{"formula": "BaCoRuAs2", "sg": "I-4m2, No. 119", "xc": "r2SCAN+rVV10", "density ρ [g/cm³]": 7.35, "decomposition energy (negative if stable) [meV atom⁻¹]": 13, "atomisation energy per atom [eV atom⁻¹]": 4.72, "density of states at the Fermi energy [per eV per atom]": 0.44}